Simulation summary

| crystal | case | theory | remark | result |
|---|---|---|---|---|
| CH3CHCH2(ads) → CH3CHCH(ads) + H(ads) on the Mo(111) surface | - | rev-vdW-DF2 | this method missed its lab check | transition-state energy relative to the adsorbed reactant 0.66 eV; saddle-point energy with respect to the gaseous reactant -0.86 eV |
| reaction Ru(cymene)* → Ru(cyclo[C(CH(CH2)(CH3))CHCHC(CH3)CHCH])* + H* on Ru(10-15) | cymene: p-cymene | rev-vdW-DF2 | this method missed its lab check | transition-state energy relative to the adsorbed reactant 0.41 eV |
| Ta–ligand bond scission in Ta(CH3C(CH2)CH3)Br4* giving TaBr4* + CH3C(CH2)CH3* over Al-terminated Al3Ta(110) | - | rev-vdW-DF2 | this method missed its lab check | transition-state energy relative to the adsorbed reactant 0.40 eV |
| surface reaction CH3CCH(a) → CH3CC(a) + H(a) on the N termination of ε-TaN(10-11) | - | RPBE//rev-vdW-DF2 | - | transition-state energy relative to the adsorbed reactant 1.30 eV; saddle-point energy with respect to the gaseous reactant -1.16 eV |